ordered Ge0.5Si0.5O2(100) surface (Cmmm), film thickness 15.2 Å by r2SCAN -> average nearest-neighbor distance ⟨dNN⟩ 1.778 Å, separation of the film's two opposite outermost atomic planes 14.68 Å, minimum interatomic distance 1.682 Å
B20 PtAl (P213), (110) surface, 6.9 Å film by PBEsol -> average nearest-neighbor distance ⟨dNN⟩ 2.501 Å, separation of the film's two opposite outermost atomic planes 6.084 Å, minimum interatomic distance 2.491 Å
LaSi(100) surface (Cmcm), film thickness 4.6 Å by PBE -> average nearest-neighbor distance ⟨dNN⟩ 2.664 Å, separation of the film's two opposite outermost atomic planes 3.614 Å, minimum interatomic distance 2.359 Å
MgZn2O3(001) surface (Immm), film thickness 13.5 Å by PBEsol -> average nearest-neighbor distance ⟨dNN⟩ 2.078 Å, separation of the film's two opposite outermost atomic planes 11.85 Å, minimum interatomic distance 2.015 Å
L10 AuCu(110) surface, film thickness 10.1 Å by PBE -> average nearest-neighbor distance ⟨dNN⟩ 2.708 Å, separation of the film's two opposite outermost atomic planes 8.066 Å, minimum interatomic distance 2.675 Å
AgFeAs (P4/nmm), (001) surface, 6.1 Å film by PBE (remark: doubtful) -> average nearest-neighbor distance ⟨dNN⟩ 2.523 Å, separation of the film's two opposite outermost atomic planes 3.904 Å, minimum interatomic distance 2.403 Å
B20 FeSi(001) surface, film thickness 6.6 Å by PBEsol (remark: doubtful) -> average nearest-neighbor distance ⟨dNN⟩ 2.291 Å, separation of the film's two opposite outermost atomic planes 5.157 Å, minimum interatomic distance 2.279 Å
ZrTiO4 (C2/m), (001) surface, 7.2 Å film by PBEsol -> average nearest-neighbor distance ⟨dNN⟩ 1.925 Å, separation of the film's two opposite outermost atomic planes 7.184 Å, minimum interatomic distance 1.850 Å
SrZn2Sb2(11-20) surface (P-3m1), film thickness 6.8 Å by PBE -> average nearest-neighbor distance ⟨dNN⟩ 2.807 Å, separation of the film's two opposite outermost atomic planes 4.935 Å, minimum interatomic distance 2.666 Å
GaAl2Sb3(11-20) surface (P3m1), film thickness 6.5 Å by PBEsol -> average nearest-neighbor distance ⟨dNN⟩ 2.659 Å, separation of the film's two opposite outermost atomic planes 4.899 Å, minimum interatomic distance 2.639 Å
WSiC2(11-20) surface (P6_3mc), film thickness 4.6 Å by PBEsol -> average nearest-neighbor distance ⟨dNN⟩ 1.874 Å, separation of the film's two opposite outermost atomic planes 3.206 Å, minimum interatomic distance 1.818 Å
InSbSeTe2 (R3m), two-dimensional structure, 1-layer-thick film by PBE+D3(BJ) -> average nearest-neighbor distance ⟨dNN⟩ 2.929 Å, thickness d from the bottommost to the topmost atom 6.823 Å, a 4.170 Å